{"formula": "Cu", "sg": "Fm-3m", "case": "Ta-N pair (Ta on Cu's site and interstitial N), 108-site supercell", "xc": "DFT (r2SCAN)", "remark": "not checked against measurements; only an order of magnitude, with no vibrational entropy", "base-10 logarithm of the mass-action constant for pair formation at 100 °C (dilute solution, concentrations per host atom)": 19.2, "base-10 logarithm of the mass-action constant for pair formation at 400 °C (dilute solution, concentrations per host atom)": 11.0}
{"formula": "Al", "sg": "Fm-3m", "case": "Cu-B pair (Cu on Al's site and interstitial B), 108-site supercell", "xc": "RPBE on rescaled r²SCAN geometries", "remark": "not checked against measurements; takes r2SCAN's k-mesh correction, which is too large for this functional; may not be converged with the k-mesh; only an order of magnitude, with no vibrational entropy", "base-10 logarithm of the mass-action constant for pair formation at 100 °C (dilute solution, concentrations per host atom)": 2.0, "base-10 logarithm of the mass-action constant for pair formation at 400 °C (dilute solution, concentrations per host atom)": 1.8}